## Ge1 S1 Se5 Sn2, substitutional Sb on the Sn site (next to 2 S and 4 Se) in a sheet, 1 out of 6
DFT (r2SCAN) results
substitution energy: 0.88 eV